When the reaction in water with reactants CH3COOH and SiF(OH)2(OSiH3) and products SiF(OH)2(OC(O)(CH3)) and SiH3(OH) (1 M undissociated species in pure water, implicit solvent only) is calculated with ωB97M-V/C-PCM//B3LYP-D4 (remark: checked against only a few measurements), the ΔG of reaction (25 °C) is 32.2 kJ mol⁻¹.